DFT results

MoAlB MAB phase [Cmcm], neutral Mo vacancy, 30-atom cell, from the pure elements
functional: r²SCAN
defect formation energy: 2.8 eV

SnSi4C5 [R3m], neutral Sn interstitial, 30-atom cell, from the pure elements
functional: PBE+D3(BJ)
remark: doubtful: it includes the strain energy of another functional's geometry
defect formation energy: 9.1 eV

CHf2N2Zr2 [R3m, no. 160], neutral hafnium vacancy (VHf) (6-fold site), 28-site supercell, all Δμ = 0 relative to the elemental phases
functional: rSCAN
remark: doubtful: it includes the strain energy of another functional's geometry
defect formation energy: 5.4 eV

rhodium dioxide [P42/mnm, no. 136], neutral interstitial hydrogen (H(i)), 24-atom host supercell, O-rich regime
functional: r²SCAN
defect formation energy: -0.8 eV

3C-silicon carbide, neutral carbon-on-silicon antisite defect (CSi), 54-atom host supercell, Si-rich regime
functional: LDA
remark: doubtful: it includes the strain energy of another functional's geometry
defect formation energy: 4.4 eV

Mo3PtSe8 [Pmm2, no. 25], neutral selenium vacancy (VSe) (site 1 of 4), 24-site supercell, all Δμ = 0 relative to the elemental phases
functional: rev-vdW-DF2
remark: doubtful: it includes the strain energy of another functional's geometry
defect formation energy: 1.6 eV

CuO [P42/mmc], neutral O vacancy, 32-atom cell, Cu-rich
functional: MACE-MPA-0 (machine-learned potential)
defect formation energy: 0.7 eV

ordered In0.25Ga0.75N [Amm2, no. 38], neutral interstitial hydrogen (H(i)), biaxially strained by -0.5% in the (010) plane ({110} in cubic notation), cell of 32 atoms, elemental reference states
functional: GGA-PBE
defect formation energy: 1.6 eV

BC8 silicon, neutral silicon self-interstitial (Si(i)), 32-site supercell, all Δμ = 0 relative to the elemental phases
functional: GGA-PBE
defect formation energy: 2.7 eV

ordered CdS0.2Te0.8 [Cm, no. 8], neutral cadmium vacancy (VCd) (site 4 of 5), 30-site supercell, all Δμ = 0 relative to the elemental phases
functional: GGA-PBE
defect formation energy: 2.4 eV

ordered W0.5Mo0.5N [P3m1, no. 156], neutral nitrogen vacancy (VN) (site 4 of 4), 32-site supercell, all Δμ = 0 relative to the elemental phases
functional: LDA
remark: doubtful: it includes the strain energy of another functional's geometry
defect formation energy: 2.3 eV

nickel(II) oxide [R-3m, no. 166], neutral oxygen self-interstitial (O(i)), 28-atom host supercell, Ni-rich regime
functional: GGA-PBE
defect formation energy: 3.0 eV

CdHgTe2 [P1], neutral Hg vacancy (2-fold site), 24-atom cell, from the pure elements
functional: PET-MAD-S 1.6 (machine-learned potential)
defect formation energy: 1.1 eV

ordered Si0.5Ge0.25Sn0.25 [Cm, no. 8], neutral silicon-on-tin antisite defect (SiSn) (site 2 of 3), 36-site supercell, all Δμ = 0 relative to the elemental phases
functional: PET-OMAD-S (machine-learned potential)
defect formation energy: -0.1 eV

Ge2SeSnTe2 [P3m1, no. 156], neutral tellurium self-interstitial (Te(i)), 24-site supercell, all Δμ = 0 relative to the elemental phases
functional: TPSS
remark: doubtful: it includes the strain energy of another functional's geometry
defect formation energy: 3.1 eV

WCu [P4/mmm], neutral W vacancy, 32-atom cell, Cu-rich
functional: PET-MAD-S 1.6 (machine-learned potential)
defect formation energy: 2.3 eV

Ga2N3Y [P3m1, no. 156], neutral yttrium vacancy (VY), 24-site supercell, all Δμ = 0 relative to the elemental phases
functional: PET-OMat-S (machine-learned potential)
defect formation energy: 4.8 eV

TaMoS2Se2 [P3m1], neutral S vacancy (next to 3 Mo), 24-atom cell, from the pure elements
functional: LDA
remark: doubtful: it includes the strain energy of another functional's geometry
defect formation energy: 3.9 eV

copper(I) oxide [Pn-3m, no. 224], neutral oxygen vacancy (VO), 24-atom host supercell, O-rich regime
functional: GGA-PBE
remark: doubtful
defect formation energy: 2.1 eV

ordered Ge0.5SiSn0.5C [P3m1, no. 156], neutral germanium vacancy (VGe), 24-site supercell, all Δμ = 0 relative to the elemental phases
functional: MS2
remark: doubtful: it includes the strain energy of another functional's geometry
defect formation energy: 1.3 eV

stishovite (silicon dioxide), neutral oxygen vacancy (VO), (001) biaxial strain ε = -3.6%, 24-atom cell, Si-rich limit
functional: WC
remark: doubtful: it includes the strain energy of another functional's geometry
defect formation energy: 2.4 eV

willemite-II Si3N4 [I-43d], neutral H interstitial, 28-atom cell, N-rich
functional: GGA-PBE
remark: doubtful: it includes the strain energy of another functional's geometry
defect formation energy: 3.4 eV

Ge2La2PtZn [P-6m2, no. 187], neutral germanium vacancy (VGe) (next to 3 Pt), 24-site supercell, all Δμ = 0 relative to the elemental phases
functional: AM05
remark: doubtful: it includes the strain energy of another functional's geometry
defect formation energy: 2.7 eV

BiSbTe3 [Cm], neutral Bi-on-Te antisite (site 2 of 9), 40-atom cell, from the pure elements
functional: SevenNet-0+D3(BJ) (machine-learned potential)
defect formation energy: 0.7 eV